First-principles data

NaMnCl3 in R-3, -1.5% biaxial strain in the (11-20) plane
functional: DFT-HSE06
total magnetic moment per atom: 1.00 μB per atom

ScGa5N6 in P-4m2
functional: DFT-r2SCAN
minimum optical phonon frequency ω_min at the Γ point (imaginary modes negative): 105.7 cm^-1
mean κ_lat (T = 300 K): 80.42 W/mK
basal-plane (⊥ c) lattice thermal conductivity at T = 300 K: 98.56 W/mK
lattice thermal conductivity κL along c at 300 K: 44.14 W/mK
orientation-averaged phonon thermal conductivity at 300 K for isotopically pure material: 89.48 W/mK